cubic rhodium aluminide (space group Pm3̄m, cubic), Zn dissolved, Δμ_i ≤ 0 and vacancy E_f ≥ 0 as the only bounds on the rich limits, no limits from other compounds by PBEsol on r2SCAN geometries (remark: the same calculation in r2SCAN missed its lab check) → activation energy for Al-vacancy-mediated diffusion at equilibrium under Rh-rich conditions, referenced to the most stable site 2.23 eV, Q (V_Al mechanism, equilibrium, Al-rich, from the most stable site) 4.17 eV